{"formula": "bare hexagonal La2O3(0001)", "case": "etch step HF(g) → F (on 1 La) + H (on 1 O) (HF splitting its H-F bond, starting over La and O), 1.20 nm² cell", "xc": "RPBE//r2SCAN+rVV10", "remark": "not checked against measurements; other bonds change too", "energy of the same dissociation (from the separated reactants to its lowest product found, which may be bonded otherwise than in the equation) [eV]": -1.04}
{"formula": "Ta(CH₃)₃Cl₂(ads) on TaSi₂(101̄2) (Si-term., 6.5 CH₃/nm² preadsorbed)", "case": "A = 1.53 nm²", "xc": "rev-vdW-DF2", "remark": "this method missed its lab check on clean surfaces; the surface itself rearranges", "adsorption energy (negative if bound) [eV]": -0.47}
{"formula": "4H-SiC", "sg": "P6₃mc", "case": "Cl replacing C next to Ga replacing Si, 4H polytype, charge +1, spin 1/2, on the hexagonal site of C and the hexagonal site of Si, about Cs symmetry, nucleus: Si with 4 C at 1.89 to 1.91 Å and 1 Si at 2.63 Å, 2.63 Å from the atom with the most spin", "xc": "r2SCAN on HSE06 geometries", "net spin on the atom (in its Voronoi cell) [electrons]": 0.050}
{"formula": "V_O defect in the interface region of GeO₂ on Ge(110)", "case": "0.6 Å inside amorphous GeO₂ from interface 1, site with 2 bonds to Ge, EF set at EV of Ge, exchange with O₂ molecules", "xc": "HISS", "remark": "one site in one model; not checked against measurements", "formation energy (charge +2) [eV]": 4.09, "formation energy (charge +1) [eV]": 3.63, "formation energy (charge 0) [eV]": 2.93}
{"formula": "amorphous In-Ga oxide (In:Ga = 1:5)", "case": "O atom (bonded to 3 Ga; 2.91 Å from the defect) at an O vacancy holding one H (charge -1; as H on metal; the missing O was bonded to 1 In and 2 Ga; nearest metals Ga at 1.3 Å, Ga at 1.8 Å, In at 2.4 Å, Ga at 3.1 Å and Ga at 3.6 Å)", "xc": "r2SCAN meta-GGA", "remark": "not checked against measurements; a learned potential made the glass; the structure isn't a minimum in HSE06; it may ionize in a larger cell; metals trap two of the electrons, and in HSE06 such forms are almost never as stable as charge +1; without the cell's charged background, about 0.2 eV higher per unit of positive charge; with the core hole its sign may differ", "initial-state O 1s binding-energy shift (relative to its element's mean in the defect-free film) [eV]": -0.14, "initial-state O 1s binding-energy shift (relative to the same atom without the defect) [eV]": -0.42}
{"formula": "gas-phase dissociative ionization e⁻ + Si(CH2tBu)Cl3 → SiCl3⁺ + CH2tBu + 2 e⁻", "xc": "CCSD(T)//ωB97X-D3(BJ)", "remark": "not checked against measurements", "thermochemical threshold energy at 0 K [eV]": 11.73}
{"formula": "amorphous In-Ga mixed oxide with a molar In-to-Ga ratio of 1:1", "case": "Ga atom (bonded to 4 O; 2.60 Å from the defect) at interstitial H (charge -1; as a hydroxyl; nearest metals Ga at 2.4 Å, Ga at 2.6 Å, Ga at 2.6 Å, In at 2.7 Å and In at 3.4 Å)", "xc": "LAK on r2SCAN geometries", "remark": "such values missed their lab check; a learned potential made the glass; metals trap two of the electrons, and in HSE06 such forms are almost never as stable as charge +1", "quadrupole coupling C_Q of ⁷¹Ga [MHz]": 20.9}
{"formula": "HF₂⁻-mediated Si–O bond scission in the SiO₂ model cluster Si(OSiH₃)(OH)₂-OSiH₃ in water", "case": "plus 2 explicit H2O, etchant conc. 1 M, proceeding associatively", "xc": "DLPNO-CCSD(T)/CBS//B3LYP-D4 plus ωB97M-V/SMD solvation", "remark": "this method missed its lab check; the change with temperature is unreliable", "log10 of the Eyring rate per bond in s⁻¹ (80 °C, 1 mol/L of etchant)": 4.4}
{"formula": "orthorhombic HfO₂", "sg": "Pca2₁", "case": "Ti replacing Hf next to a H interstitial, charge -2, spin 1/2, about C1 symmetry, nucleus: Hf with 7 O at 2.02 to 2.30 Å, 3.72 Å from the atom with the most spin", "xc": "HSE06 hybrid DFT", "remark": "the electron may be partly the host's own", "net spin on the atom (in its Voronoi cell) [electrons]": 0.002, "net d spin on the atom (in its PAW sphere) [electrons]": 0.002}
{"formula": "amorphous SiO2 with 4.1 OH per nm²", "case": "loss peak (mostly the rock of CH3 bonded to O) in the infrared difference spectrum (after less before, reacting groups only, field normal to the surface, 20 cm-1 line width) of the step O-H* + O-Hf(OMe)3* → (O)2Hf(OMe)2* + MeOH (earlier: Hf(OMe)4 monomer binds at O-H and loses OMe as MeOH), 1.5 nm² cell", "xc": "r2SCAN+rVV10", "remark": "such values missed their lab check in r2SCAN+rVV10; one small patch, and a learned potential made the glass; the product may have lower forms", "harmonic wavenumber [cm-1]": 1189}
{"formula": "amorphous form of InGaZnO₄", "case": "interstitial H (charge 0; as H on metal; nearest metals Zn at 1.9 Å, In at 2.7 Å, Ga at 2.9 Å, Ga at 3.2 Å and In at 3.2 Å)", "xc": "HSE06 hybrid DFT", "remark": "not checked against measurements; a learned potential made the glass; the structure isn't a minimum in HSE06", "energy relative to the mean of the two neighbouring charge states (positive if this form is never stable, counting only the hydride at -1) [eV]": 2.19}
{"formula": "gas-phase dissociative ionization e⁻ + Ge(NH2)(dmamp) → Ge(dmamp) + NH2⁺ + 2 e⁻", "case": "dmamp: 1-dimethylamino-2-methyl-2-propoxo", "xc": "ωB97M-V//ωB97X-D3(BJ)", "remark": "not checked against measurements", "thermochemical threshold energy at 0 K [eV]": 14.63}
{"formula": "non-crystalline In–Ga–Zn oxide with [In]:[Ga]:[Zn] = 1:3:6", "case": "Zn atom (bonded to 4 O; 3.91 Å from the defect) at interstitial H (charge -1; as H on metal; nearest metals Zn at 1.7 Å, Zn at 1.8 Å, Zn at 1.9 Å, Zn at 2.4 Å and Ga at 3.1 Å)", "xc": "LAK on r2SCAN geometries", "remark": "such values missed their lab check; a learned potential made the glass; usually not the lowest form at this charge; includes a lasting rearrangement of the glass", "quadrupole coupling C_Q of ⁶⁷Zn [MHz]": -17.4}
{"formula": "surface reaction Si₃H₈(ad) → SiH₃SiH₂(ad) + SiH₃(ad) on Si-terminated Mo₃Si(110) after deposition of 8.9 Si atoms/nm²", "case": "A = 1.35 nm²", "xc": "optB88-vdW//rev-vdW-DF2", "remark": "the same calculation in rev-vdW-DF2 missed its lab check on clean surfaces' barriers; it binds differently on the clean surface", "energy of the transition state less that on the clean surface, both relative to the gas [eV]": 1.72}
{"formula": "reaction Ni(tmeda)Cl2* + H* → Ni(tmeda)Cl* + HCl* on Al-terminated Ni2Al3(10-11)", "case": "tmeda: tetramethylethylenediamine", "xc": "optB88-vdW//rev-vdW-DF2", "remark": "the same calculation in rev-vdW-DF2 missed its lab check; the path may rise further; only an estimate, as no saddle converged", "activation barrier from the separately adsorbed reactants [eV]": 3.06}
{"formula": "second saddle point along the reaction path for In–N bond rupture by HCl in water-solvated In(NH₂)₂(NH₃)-NHIn(NH₂)₂(NH₃) (cluster model for InN)", "case": "3 further explicit waters, etchant at 1 mol/L, its parts already together, a path on which the metal first binds the new group; at this point: In-N breaks", "xc": "ωB97M-V/SMD//B3LYP-D4", "In-N Wiberg bond order (bond to the leaving group)": 0.09, "intrinsic atomic orbital charge on the central In [e]": 1.35, "intrinsic atomic orbital charge on the leaving N [e]": -1.05}